potassium diuranate (K₂U₂O₇) in P2₁/c / r2SCAN / 3p orbital population per K atom (occupied states) 6.0 / VBM-referenced center of mass of the occupied K 3p partial DOS -11.65 eV / 6d orbital population per U atom (occupied states) 1.7 / VBM-referenced center of mass of the occupied U 6d partial DOS -3.40 eV / 5f orbital population per U atom (occupied states) 2.5 / VBM-referenced center of mass of the occupied U 5f partial DOS -2.02 eV